Simulation summary

crystal; system; method; remark; result
oxygen interstitial in low-density a-InGaZnO4 with a density of 4.75 g cm⁻³; site relaxing to an O–O peroxide dimer in the 0 charge state, with neighbors Ga at 1.91 Å and In at 2.21 Å on one end, Zn at 2.06 Å and In at 2.22 Å on the other; DD-PBE0; "a learned potential made the glass; not checked against measurements, and a related check on crystals missed; one site in one model"; "(2−/0) charge transition level below the CBM 1.70 eV; (2−/0) charge transition level above the VBM 2.08 eV"
fluorine-on-oxygen substitutional defect in amorphous indium-gallium-zinc oxide (In:Ga:Zn molar ratio of 1:3:6); O site, original bond lengths 1.79 Å (Ga), 1.90 Å (Zn), 2.00 Å (Zn); DD-PBE0; "a learned potential made the glass; not checked against measurements; one site in one model; a lower form of another sort isn't counted"; (−/+) charge transition level below the CBM -0.01 eV
one F atom replacing one O atom in amorphous Ga-Zn oxide (Ga:Zn atomic ratio 1:5); O site, original bond lengths 1.81 Å (Ga), 1.86 Å (Zn), 1.92 Å (Zn); HSE06; "a learned potential made the glass; not checked against measurements; one site in one model; the ion has left its site, so it's more like an interstitial near a neutral vacancy"; (−/+) charge transition level below the CBM -0.30 eV
a-In-Zn-O (In:Zn = 1:2) containing an O_i defect; at a site where it rests at charge 0 as a peroxide ion, with O bonded to Zn at 1.99 Å, In at 2.13 Å, Zn at 2.45 Å, and O bonded to Zn at 2.08 Å, In at 2.30 Å, In at 2.31 Å; HSE06 (relaxed in HSE06); "a learned potential made the glass; not checked against measurements, and a related check on crystals missed; the RPA puts such levels lower in energy; one site in one model; includes a lasting rearrangement of the glass"; (2−/0) charge transition level below the CBM 0.80 eV
single N-for-O substitution in amorphous-phase Ga2O3; O site, originally CN = 4 with r(O–Ga) = 1.86, 1.94, 2.05, 2.08 Å; HSE06; "a learned potential made the glass; not checked against measurements, and a related check on crystals missed; a single hole may be bound too weakly; one site in one model"; "(0/+) charge transition level below the CBM 1.10 eV; (−/0) charge transition level below the CBM 1.65 eV; (0/+) charge transition level above the VBM 2.52 eV; (−/0) charge transition level above the VBM 1.98 eV"
N on O's site in amorphous In-Ga-Zn oxide (In:Ga:Zn = 5:1:6); at an O site originally bonded to Ga at 1.84 Å, In at 2.06 Å, In at 2.16 Å; HSE06 (relaxed in HSE06); "a learned potential made the glass; not checked against measurements, and a related check on crystals missed; one site in one model"; "(0/+) charge transition level below the CBM 1.11 eV; (−/0) charge transition level below the CBM 0.72 eV; (−/+) charge transition level above the VBM 1.37 eV; (0/+) charge transition level above the VBM 1.17 eV; (−/0) charge transition level above the VBM 1.56 eV"
one N atom replacing one O atom in amorphous In-Zn oxide (In:Zn atomic ratio 2:1); at an O site with original Zn–O bonds of 1.94 and 2.03 Å and In–O bonds of 2.19 and 2.20 Å; r²SCAN; "a learned potential made the glass; not checked against measurements, and a related check on crystals missed; the RPA puts such levels lower in energy; one site in one model; in a larger cell the conduction band may take its electrons"; (−/+) charge transition level below the CBM 0.30 eV
interstitial H in amorphous In-Ga-Zn oxide (In:Ga:Zn = 1:3:2); 168-atom sample no. 6; DD-PBE0; "a learned potential made the glass; not checked against measurements"; "position of the (+1/-1) defect level below the bottom of the conduction band (energetically most favourable site for each charge, hydride centres only at -1) 0.00 eV; energy separation EC − ET for the +1/-1 transition between the lowest-energy sites of the two charge states 0.15 eV"
intact O2 molecule in the interstitial space of amorphous In–Ga–Zn oxide (In/Ga/Zn = 3/1/2); at a site beside a void where it rests at charge 0 as a triplet O2 molecule, with O bonded to In at 2.64 Å, and O bonded to In at 2.53 Å, In at 2.59 Å; HSE06; "a learned potential made the glass; not checked against measurements, and a related check on crystals missed; one site in one model"; "(2−/0) charge transition level below the CBM 1.01 eV; (−/0) charge transition level below the CBM 1.08 eV; (2−/−) charge transition level below the CBM 0.94 eV"
one N atom replacing one O atom in amorphous In-Ga oxide (In:Ga atomic ratio 1:1); at an O site with original Ga–O bond lengths of 1.85, 1.88 and 2.04 Å; DD-PBE0; "a learned potential made the glass; not checked against measurements, and a related check on crystals missed; one site in one model"; "(−/+) charge transition level below the CBM 0.85 eV; (−/+) charge transition level above the VBM 2.86 eV"
fluorine-on-oxygen substitutional defect in amorphous indium-gallium-zinc oxide (In:Ga:Zn molar ratio of 10:1:1); at an O site with original In–O bond lengths of 2.01, 2.12 and 2.14 Å; HISS; "a learned potential made the glass; not checked against measurements; one site in one model"; (−/+) charge transition level below the CBM -0.53 eV
O interstitial in 2:1:2 (In:Ga:Zn) amorphous In-Ga-Zn oxide; at a site where it rests at charge 0 as a peroxide ion, with O bonded to Zn at 1.99 Å, Zn at 2.05 Å, and O bonded to Ga at 2.10 Å, In at 2.24 Å, Zn at 2.25 Å; HSE06 (relaxed in HSE06); "a learned potential made the glass; not checked against measurements, and a related check on crystals missed; the RPA puts such levels lower in energy; one site in one model"; (2−/0) charge transition level below the CBM 0.73 eV
V_O defect in amorphous In-Ga-Zn oxide, In/Ga/Zn = 3/1/1; realization no. 3 of the 168-atom cell; HISS; "a learned potential made the glass; not checked against measurements"; energy separation EC − ET for the +2/0 transition between the lowest-energy sites of the two charge states -0.01 eV
O_i in a-In2O3; site relaxing to a peroxide at q = 0, d(O–In) = 2.15, 2.40 Å on the first O and 2.20, 2.23, 2.26 Å on the second; r²SCAN; "a learned potential made the glass; not checked against measurements, and a related check on crystals missed; a single hole may be bound too weakly; one site in one model"; "(−/0) charge transition level below the CBM 0.14 eV; (2−/−) charge transition level below the CBM 0.69 eV; (−/0) charge transition level above the VBM 0.81 eV; (2−/−) charge transition level above the VBM 0.26 eV"
a-In-Zn-O (In:Zn = 1:3) containing an O_i defect; at a site where it rests at charge 0 as a peroxide ion, with O bonded to Zn at 2.06 Å, Zn at 2.06 Å, In at 2.40 Å, and O bonded to Zn at 1.96 Å, Zn at 2.16 Å, Zn at 2.24 Å; r²SCAN; "a learned potential made the glass; not checked against measurements, and a related check on crystals missed; a single hole may be bound too weakly; one site in one model; includes a lasting rearrangement of the glass; a lower form of another sort isn't counted; the holes would rather be in the valence band"; "(2−/−) charge transition level below the CBM 1.35 eV; (2−/−) charge transition level above the VBM -0.35 eV"
H interstitial in 1:2:1 (In:Ga:Zn) amorphous In-Ga-Zn oxide; realization no. 5 of the 171-atom cell; HSE06; "a learned potential made the glass; not checked against measurements; the RPA puts such levels lower in energy"; "position of the (+1/-1) defect level below the bottom of the conduction band (energetically most favourable site for each charge, hydride centres only at -1) -0.35 eV; energy separation EC − ET for the +1/-1 transition between the lowest-energy sites of the two charge states -0.03 eV"
oxygen vacancy in amorphous Ga–Zn–O (Ga:Zn = 2:1); O site coordinated to 3 Ga, mean of 9 sites; HSE06; "a learned potential made the glass; not checked against measurements; the RPA puts such levels lower in energy"; "(0/2+) charge transition level below the CBM 0.58 eV; energy of the conduction band minimum relative to the (+2/0) transition level, after any downhill hop at each charge 0.41 eV; +2/0 charge transition level below the conduction-band edge, without any site change between charge states 0.63 eV"
one N atom replacing one O atom in amorphous Ga-Zn oxide (Ga:Zn atomic ratio 1:1); at an O site with original Ga–O bond lengths of 1.88, 1.88 and 1.97 Å; DD-PBE0; "a learned potential made the glass; not checked against measurements, and a related check on crystals missed; a single hole may be bound too weakly; one site in one model"; "(0/+) charge transition level below the CBM 2.31 eV; (−/0) charge transition level below the CBM 1.87 eV; (0/+) charge transition level above the VBM 2.13 eV; (−/0) charge transition level above the VBM 2.57 eV"
interstitial O in amorphous In-Ga-Zn oxide (In:Ga:Zn = 2:1:3); at a site where it rests at charge 0 as a peroxide ion, with O bonded to In at 2.16 Å, In at 2.25 Å, In at 2.29 Å, and O bonded to Zn at 2.07 Å, Zn at 2.10 Å; DD-PBE0; "a learned potential made the glass; not checked against measurements, and a related check on crystals missed; one site in one model; includes a lasting rearrangement of the glass"; "(2−/0) charge transition level below the CBM 1.11 eV; (2−/0) charge transition level above the VBM 1.90 eV"
interstitial H in amorphous Ga-Zn oxide (Ga:Zn = 1:2); 156-atom sample no. 6; HISS; "a learned potential made the glass; not checked against measurements"; "position of the (+1/-1) defect level below the bottom of the conduction band (energetically most favourable site for each charge, hydride centres only at -1) 0.12 eV; energy separation EC − ET for the +1/-1 transition between the lowest-energy sites of the two charge states 0.12 eV"
an O vacancy holding one H in amorphous In-Ga-Zn oxide (In:Ga:Zn = 4:1:1); mean over 3 sites with 3 In + 1 Zn around the site; HSE06; "a learned potential made the glass; not checked against measurements; the RPA puts such levels lower in energy; leaves out sites that trap nothing; some of its traps are shallow in r2SCAN, and may ionise in a larger cell"; "(−/+) charge transition level below the CBM -1.11 eV; energy of the conduction band minimum relative to the (+1/-1) transition level, after any downhill hop at each charge -1.18 eV"
a-Ga-Zn-O (Ga:Zn = 5:1) containing an H_i defect; realization no. 2 of the 174-atom cell; r²SCAN; "a learned potential made the glass; not checked against measurements; the RPA puts such levels lower in energy"; "position of the (+1/-1) defect level below the bottom of the conduction band (energetically most favourable site for each charge, hydride centres only at -1) -0.34 eV; energy separation EC − ET for the +1/-1 transition between the lowest-energy sites of the two charge states -0.20 eV"
H interstitial in 2:3:1 (In:Ga:Zn) amorphous In-Ga-Zn oxide; realization no. 2 of the 174-atom cell; r²SCAN; "a learned potential made the glass; not checked against measurements; the RPA puts such levels lower in energy"; "position of the (+1/-1) defect level below the bottom of the conduction band (energetically most favourable site for each charge, hydride centres only at -1) -1.08 eV; energy separation EC − ET for the +1/-1 transition between the lowest-energy sites of the two charge states -0.88 eV"
Ni on N's site in free-standing monolayer h-BN; -; dielectric-dependent range-separated hybrid r²SCAN; "the conduction band edge is a weakly bound state; such values missed their lab check"; "(0/+) charge transition level below the CBM 4.36 eV; (−/0) charge transition level below the CBM 1.42 eV"
a-In-Zn-O (In:Zn = 1:1) containing an O_i defect; at a site where it rests at charge 0 as a peroxide ion, with O bonded to Zn at 1.94 Å, In at 2.22 Å, Zn at 2.38 Å, and O bonded to Zn at 1.95 Å, In at 2.28 Å, Zn at 2.47 Å; HISS; "a learned potential made the glass; not checked against measurements, and a related check on crystals missed; a single hole may be bound too weakly; one site in one model"; "(−/0) charge transition level below the CBM 0.36 eV; (2−/−) charge transition level below the CBM 1.53 eV; (−/0) charge transition level above the VBM 2.53 eV; (2−/−) charge transition level above the VBM 1.36 eV"
interstitially incorporated O2 molecule in amorphous indium-gallium oxide (In:Ga molar ratio of 3:1); at a site beside a void where it rests at charge 0 as a triplet O2 molecule, with O bonded to In at 2.57 Å, and O bonded to In at 2.47 Å; r²SCAN; "a learned potential made the glass; not checked against measurements, and a related check on crystals missed; one site in one model"; "(2−/0) charge transition level below the CBM 0.44 eV; (−/0) charge transition level below the CBM 0.49 eV; (2−/−) charge transition level below the CBM 0.40 eV"
N on O's site in amorphous In-Ga oxide (In:Ga = 2:1); at an O site originally bonded to Ga at 1.85 Å, Ga at 1.87 Å, In at 2.30 Å; r²SCAN; "a learned potential made the glass; not checked against measurements, and a related check on crystals missed; the RPA puts such levels lower in energy; one site in one model; may include the glass's own relaxation"; (−/+) charge transition level below the CBM 0.29 eV
V_O containing one H in amorphous In_5Ga_1Zn_3O_x; avg. over sites; r²SCAN; "a learned potential made the glass; not checked against measurements; the RPA puts such levels lower in energy; leaves out sites that trap nothing, so probably too deep for the whole film; some of its traps are shallow in r2SCAN, and may ionise in a larger cell"; "(−/+) charge transition level below the CBM -1.15 eV; energy of the conduction band minimum relative to the (+1/-1) transition level, after any downhill hop at each charge -1.39 eV"
one F atom replacing one O atom in amorphous In-Zn oxide (In:Zn atomic ratio 5:1); O site, originally CN = 4 with r(O–In) = 2.08, 2.17, 2.28, 2.29 Å; HISS; "a learned potential made the glass; not checked against measurements; one site in one model; in a larger cell the conduction band may take its electrons"; (−/+) charge transition level below the CBM -0.58 eV